Simulation summary

Li2AgIn [F-43m] | LAK (remark: not checked against measurements) | ballistic conductance per area (across the (001) plane) 0.782 ×10¹⁵ S/m² | ballistic conductance per area (across the (110) plane) 0.760 ×10¹⁵ S/m² | ballistic conductance per area (across the (111) plane) 0.786 ×10¹⁵ S/m² | ballistic conductance per area (mean over all planes) 0.776 ×10¹⁵ S/m²
amorphous oxide with a metal composition of In:Ga:Zn = 4:1:1, O atom (bonded to 3 In and 1 Zn at 1.89 to 2.21 Å), defect-free, melt-quenched sample 3 | r2SCAN (remark: such values missed their lab check; a learned potential made the glass; the sign means little, as η is near 1) | quadrupole coupling C_Q of ¹⁷O -2.28 MHz | field-gradient asymmetry η 0.95
Br adlayer on the Si-terminated Mo3Si(110) surface, slab area 1.35 × 10⁻¹⁴ cm² per cell | rev-vdW-DF2 (remark: not checked against measurements; the surface itself rearranges; at best metastable in rev-vdW-DF2) | mean formation energy per adsorbate (11.1 per nm², against Br2(g)) -1.05 eV
Sn(tBu)(NMe2)3 adsorbed on α-cristobalite SiO2(101) with 4.9 single silanols per nm², molecularly adsorbed at 0.61 per nm² | RPBE-D3//r2SCAN+rVV10 (remark: the same calculation in r2SCAN+rVV10 missed its lab check) | adsorption energy (negative if bound) -1.23 eV
a shorted capacitor of wurtzite Ga0.67Sc0.33N (0001) between Ti(0001) electrodes, 8 cation planes thick, ordered alloy with zigzag chains of the rarer cation, hcp Ti strained to fit the film, single domain | RPBE on r2SCAN+rVV10 geometries (remark: the same calculation in r2SCAN+rVV10 missed its lab check; an electrode reconstructed; an interface reacted; includes any change in the interface's bonding) | change in the electron barrier on polarization switching (pointing away from the electrode minus toward it) -0.55 eV
Ir [#225], substitutional-interstitial Cu-C pair (Cu on the Ir site), 108-site cell, d_pair = 2.04 Å, 4 host neighbors in common, CN(C–Ir) = 5 | PBEsol on rescaled r2SCAN geometries (remark: not checked against measurements) | binding energy (positive if they attract) 0.389 eV
a-In-Zn-O (cation ratio In:Zn = 1:3), O atom (bonded to 2 In and 2 Zn at 1.93 to 2.16 Å), defect-free, melt-quenched sample 2 | LAK on r2SCAN geometries (remark: such values missed their lab check; a learned potential made the glass) | quadrupole coupling C_Q of ¹⁷O -1.55 MHz
the reaction CH2CHCHCCH2* → CH2CCHCCH2* + H* on Si-terminated PtSi(011) (axes b < a < c) | optB88-vdW//rev-vdW-DF2 (remark: the same calculation in rev-vdW-DF2 missed its lab check) | activation barrier from the adsorbed reactant 1.91 eV | energy of the transition state relative to the gas-phase reactant -1.02 eV
clean (10-10) surface of GaN, reaction B(C2H5)3(g) → B(C2H5)2* + C2H5* (dissociative adsorption; B(C2H5)2 goes to the N atom and C2H5 to the Ga atom) at two top atoms that surface each other across a trough (bare Ga and bare N), slab model with a 1.32 nm² lateral cell | ωB97M-V//r2SCAN+rVV10 (remark: not checked against measurements) | adsorption energy before reaction (negative if bound) -1.68 eV | reaction energy (from the separated reactants to the product) -2.03 eV
gas-phase abstraction Ru(dmpd)2 + H → Ru(CH3C(CH2)CHC(CH2)CH2)(dmpd) + H2, dmpd: 2,4-dimethylpentadienyl | PW6B95-D3(BJ)//ωB97X-D3(BJ) (remark: the same calculation in ωB97M-V missed its lab check on activation energies) | activation enthalpy at 298 K (from separated reactants, doublet path) 23.0 kJ/mol
aqueous cleavage of the Si-O bond of Si(CH3)-O at a corner of the cage Si4O6, whose other corners bear H (a cluster model of a low-k organosilicate) by HF with H3O⁺, associative reaction path, 1 M etchant as a preformed complex, 3 added explicit waters | PBE0-D3(BJ)/SMD//B3LYP-D4 (remark: this method missed its lab check; the change with temperature is unreliable) | log10 of the Eyring rate per bond in s⁻¹ (80 °C, 1 mol/L of preassociated etchant) 0.0
one Mg atom on a free-standing octahedral (1T) SnS2 monolayer missing one S atom from its upper face | HSE06+rVV10 on r2SCAN+rVV10 geometries (remark: the same calculation in r2SCAN+rVV10 missed its lab check; a lower state that displaces an atom of the sheet isn't counted) | binding energy (at its deepest site, against the free atom, positive if bound) 3.78 eV | energy relative to an adatom on the pristine sheet (at its deepest site) -1.62 eV
gaseous Ta(NH2)4⁻, singlet, anion of: tetraamidotantalum | ωB97X-D3(BJ) (remark: the ion is at best metastable) | zero-point energy 2.638 eV
m-phase Hf0.5Zr0.5O2 (P21/c) containing yttrium at 12.5% and niobium at 12.5% of all cations, cell and ions relaxed to zero stress, single Hf12Zr12Y4Nb4O64 SQS cell | LDA (remark: not checked against measurements) | energy relative to the polar Pca21 phase -26.8 meV per formula unit
bare tungsten(110), reaction Hf(MeCp)2Me(OMe) → C14H19HfO* + H* (by C-H scission; Hf(MeCp)2Me(OMe) = methoxo(methyl)bis(methylcyclopentadienyl)hafnium) at a full inhibitor layer of butylphosphonic acid (bound by BuPO3H2 → PC4H10O3* + ½ H2; 5.4 per nm²), 1.48 nm² supercell, gas pressure 10 Pa | transition-state theory on optB88-vdW//r2SCAN+rVV10 (remark: not checked against measurements; from a constrained structure, not a true saddle; the final products' energy is unknown; the inhibitors move aside, over an unknown barrier; with estimated vibrations) | log10 of the net rate per site in s⁻¹, ignoring competing reactions (150 °C) -94.1 | log10 of the net rate per site in s⁻¹, ignoring competing reactions (250 °C) -77.0 | log10 of the net rate per site in s⁻¹, ignoring competing reactions (350 °C) -65.3
baddeleyite-type HfO2, complex of Si incorporated on the Hf sublattice and the H interstitial (Si_{Hf}–H_{i}), charge -1, C1 symmetry, local vibrational mode: the 2nd highest of 6, a bend or wag of H across its bond to Si | HSE06 at r2SCAN's lattice | harmonic wavenumber 979 cm-1
isolated Bi⁰–Bi⁰ atom pair, lowest state identified, spin-unrestricted SCF | scalar-relativistic r2SCAN | net number of unpaired spins (1.2 Å apart) 0.00 | net number of unpaired spins (1.3 Å apart) 0.00 | net number of unpaired spins (1.4 Å apart) 0.00 | net number of unpaired spins (1.5 Å apart) 0.00 | net number of unpaired spins (1.6 Å apart) 0.00 | net number of unpaired spins (1.8 Å apart) 0.00
polar orthorhombic (Pca21) HfO2 with Ti on 6.25% of the cation sites, (111) film at +3% biaxial strain, one quasi-random Hf30Ti2O64 cell, uniform polarization reversal with oxygen crossing the cation planes, through Pbcm | r2SCAN+rVV10 | volume per cation site (at the transition state) 33.37 Å³ | calculated band gap (at the transition state) 3.33 eV
amorphous oxide with a metal composition of In:Ga:Zn = 3:1:2, In atom (bonded to 5 O and 1 H; to 6 O without the defect; 2.35 Å from the defect) at an O vacancy holding one H (charge -1; as H on metal; the missing O was bonded to 2 In and 1 Ga; nearest metals Ga at 1.8 Å, In at 2.2 Å, In at 2.4 Å, Ga at 3.4 Å and Zn at 3.5 Å) | LAK on r2SCAN geometries (remark: such values missed their lab check, which had only other elements; a learned potential made the glass; it may ionize in a larger cell; metals trap two of the electrons, and in HSE06 such forms are almost never as stable as charge +1) | quadrupole coupling C_Q of ¹¹⁵In -221 MHz
vacant O site near the boundary between non-crystalline Al2O3 and non-crystalline InGaZnO4, 0.2 Å into the amorphous InGaZnO4 from interface 1, total charge +1, reaction: H in the O vacancy → the vacancy + H on a nearby anion | r2SCAN + harmonic transition-state theory (remark: one path at one site in one model; the products have a lower arrangement; only H's modes are counted; no tunnelling; not checked against measurements) | kinetic isotope effect on the reverse rate, hydrogen over deuterium (at 125 °C) 5.0 | kinetic isotope effect on the reverse rate, hydrogen over deuterium (at 400 °C) 2.7
Si dangling bond (Ge, O, Si back bonds) near the interface in HfO2/SiO2/Si0.5Ge0.5(001) strained to match Si, 0.7 Å into the Si0.5Ge0.5 from interface 1, the upper (001) face of Si0.5Ge0.5 against SiO2, total charge 0, reaction: Si• + HF → Si-F + H | HSE06 (remark: one path at one site in one model; the released atom ends up bonded, not free; an end point may not be fully relaxed; not checked against measurements) | forward barrier 1.03 eV | reverse barrier 1.66 eV | reaction energy (final less initial state) -0.63 eV
gaseous Sn(SMe)4, name: tetrakis(methanethiolato)tin | binary-encounter-Bethe (BEB) theory on Hartree-Fock orbitals with an ωB97M-V threshold (remark: not checked against measurements) | electron-impact ionization rate coefficient (Maxwellian electrons, kT = 2 eV) 1.6e-15 m³/s | electron-impact ionization rate coefficient (Maxwellian electrons, kT = 3 eV) 1e-14 m³/s | electron-impact ionization rate coefficient (Maxwellian electrons, kT = 5 eV) 5.5e-14 m³/s | electron-impact ionization rate coefficient (Maxwellian electrons, kT = 10 eV) 2.5e-13 m³/s
an isolated pair of neutral Ti and Zr atoms, lowest electronic state found, relative to the separate atoms | scalar-relativistic MP2 (remark: not checked against measurements; far from CCSD(T), as second order isn't enough) | interaction energy (1.3 Å apart) 24.02 eV | interaction energy (1.4 Å apart) 12.51 eV | interaction energy (1.5 Å apart) 5.334 eV | interaction energy (1.8 Å apart) -3.380 eV
gaseous Ru(MeCp)⁻, triplet, anion of: (methylcyclopentadienyl)ruthenium | PBE0-D3(BJ)//ωB97X-D3(BJ) (remark: the singlet is spin-contaminated, so the true gap is probably about twice this; a ground state's spin is unsure) | electronic energy of the singlet relative to the triplet 0.22 eV